DFT results

Q: What does SevenNet-0 (machine-learned potential) give for Lu3Cu2AgO6 (space group C2/m, no. 12)?
A: The ΔH_f is -2.44 eV atom⁻¹.

Task: estimate the DFT (LDA) result for MoNi (space group Pmma, no. 51).
Answer: ΔH_f -0.07 eV atom⁻¹